Calculated properties

the aqueous cleavage of the Si-Si bond of SiH2F-SiH3 (a cluster model of silicon) by OH⁻, 3 further explicit waters, etchant at 1 mol/L, associative path / ωB97M-V/SMD//B3LYP-D4 (remark: this method missed its lab check; the change with temperature is unreliable; rough, as its top isn't a saddle) / Gibbs free energy barrier at 80 °C (largest rise from the reactants or any preceding minimum) 45.0 kJ/mol / log10 of the per-bond transition state theory rate in s⁻¹ at 80 °C in 1 M etchant 6.2
HCl attack on a TiF3-OTi(OH)3 cluster representing TiO2 with Ti–O bond rupture in aqueous medium, microsolvated by 3 additional H2O, c(preassociated etchant) = 1 mol/L, entering ligand first adds to the metal center / ωB97M-V/SMD//B3LYP-D4 (remark: this method missed its lab check; the change with temperature is unreliable; the metal has fewer neighbors than in many solids, so may react far more easily than its film; the metal may hold too few waters; ωB97M-V's barriers on metals are below measured ones; forms with a further bridge, which can be much lower, were left out) / Gibbs free energy barrier at 80 °C (largest rise from the reactants or any preceding minimum) 56.1 kJ/mol / lg(k/s⁻¹) per bond from Eyring theory at 80 °C and c(preassociated etchant) = 1 mol/L 4.6
reaction of the SiO2 model cluster Si(OSiH3)F2-OSiH3 with two molecules of HF in water that breaks the Si–O bond, with 3 extra water molecules treated explicitly, 1 mol L⁻¹ preassembled etchant, via an associative pathway / ωB97M-V/SMD//B3LYP-D4 (remark: this method missed its lab check; the change with temperature is unreliable) / Gibbs free energy barrier at 80 °C (largest rise from the reactants or any preceding minimum) 58.6 kJ/mol / lg(k/s⁻¹) per bond from Eyring theory at 80 °C and c(preassociated etchant) = 1 mol/L 4.2
aqueous cleavage of the Al-N bond of [Al(OH)3-NH2]⁻ (a cluster model of AlN in an alkali) by H2O2 (keeping its O-O bond), pathway with the entering group first bound to the metal, at 1 M etchant with 3 more explicit waters / ωB97M-V/SMD//B3LYP-D4 (remark: this method missed its lab check; the change with temperature is unreliable; the metal has fewer neighbors than in many solids, so may react far more easily than its film; the metal may hold too few waters; ωB97M-V's barriers on metals are below measured ones) / Gibbs free energy barrier at 80 °C (largest rise from the reactants or any preceding minimum) 42.5 kJ/mol / log10 of the per-bond transition state theory rate in s⁻¹ at 80 °C in 1 M etchant 6.6